First-principles data

Task: estimate the r2SCAN+rVV10 result for Ti2V3S4Se6 (space group P3m1, trigonal).
Answer: single-crystal elastic constant C13 13.69 GPa, single-crystal elastic constant C33 40.23 GPa, single-crystal elastic constant C44 13.76 GPa, highest spin magnetic moment among all atomic sites 1.276 Bohr magnetons and Poisson's ratio (Hill) 0.276

Q: What does HISS+SOC give for RbHgScF6 (space group P312)?
A: The single-crystal elastic constant C13 is 16.21 GPa, the single-crystal elastic constant C33 is 22.35 GPa, the single-crystal elastic constant C44 is 10.13 GPa, the Poisson's ratio (Hill) is 0.332, the longitudinal wave velocity of the polycrystalline aggregate is 3.101 km s⁻¹ and the S-wave velocity of the polycrystalline material is 1.555 km s⁻¹.

Task: estimate the DFT-r2SCAN result for CaLa2ZrO6 (space group R-3, rhombohedral).
Answer: single-crystal elastic constant C13 42.22 GPa, single-crystal elastic constant C33 148.5 GPa, single-crystal elastic constant C44 50.04 GPa, Poisson's ratio (Hill) 0.265, longitudinal wave velocity of the polycrystalline aggregate 5.651 km s⁻¹ and S-wave velocity of the polycrystalline material 3.194 km s⁻¹

Q: What does rVV10 give for VTi2Se6 (space group R-3, rhombohedral)?
A: The single-crystal elastic constant C13 is 20.85 GPa, the single-crystal elastic constant C33 is 45.56 GPa, the single-crystal elastic constant C44 is 13.85 GPa, the highest spin magnetic moment among all atomic sites is 1.156 Bohr magnetons and the Poisson's ratio (Hill) is 0.263.

Q: What does DFT-PBEsol give for VSi4C5 (space group P3m1, trigonal)?
A: The single-crystal elastic constant C13 is 79.90 GPa, the single-crystal elastic constant C33 is 464.4 GPa, the single-crystal elastic constant C44 is 86.41 GPa, the highest spin magnetic moment among all atomic sites is 0.309 Bohr magnetons, the Poisson's ratio (Hill) is 0.244 and the longitudinal wave velocity of the polycrystalline aggregate is 10.55 km s⁻¹.

Q: What does BEEF-vdW give for MgY2Te4 (space group R-3m)?
A: The single-crystal elastic constant C13 is 4.66 GPa, the single-crystal elastic constant C33 is 17.69 GPa, the single-crystal elastic constant C44 is 4.94 GPa and the Poisson's ratio (Hill) is 0.232.

Task: estimate the DFT-PBEsol result for Be2CuGaTe4 (space group I-42m, tetragonal).
Answer: single-crystal elastic constant C13 43.68 GPa, single-crystal elastic constant C33 88.53 GPa, single-crystal elastic constant C44 41.82 GPa, Poisson's ratio (Hill) 0.266, longitudinal wave velocity of the polycrystalline aggregate 4.247 km s⁻¹ and S-wave velocity of the polycrystalline material 2.397 km s⁻¹

Q: What does DFT-PBEsol give for NaTaO2 (space group P6_3/mmc, hexagonal)?
A: The single-crystal elastic constant C13 is 57.38 GPa, the single-crystal elastic constant C33 is 258.9 GPa, the single-crystal elastic constant C44 is 79.80 GPa, the Poisson's ratio (Hill) is 0.220, the longitudinal wave velocity of the polycrystalline aggregate is 5.898 km s⁻¹ and the S-wave velocity of the polycrystalline material is 3.533 km s⁻¹.